Calculations on Mg2Zn2STe3 (Cm) with DFT-r2SCAN (remark: without LO-TO splitting) yield a top zone-centre optical mode of 342 1/cm.
Calculations on AgTaCl6 (R-3) (-0.75% biaxial strain in the (0001) plane) with BEEF-vdW yield a V/N of 27.0 Å³/atom.
Calculations on HgZn2Te3 (C2) with PET-OMat-S (machine-learned potential) yield a Voigt–Reuss–Hill shear modulus of 18.07 GPa, an isotropic Young's modulus in the Voigt–Reuss–Hill (VRH) scheme of 46.07 GPa, an isotropic Poisson ratio (VRH) of 0.275, a polycrystalline longitudinal sound velocity of 2.916 km/s, a shear sound speed (polycrystalline) of 1.625 km/s and an elastic-constant Debye temperature TD of 175.6 K.
With DFT-PBEsol, we obtain for RbAsH2 (Imm2) a low-frequency dielectric constant of 6.3.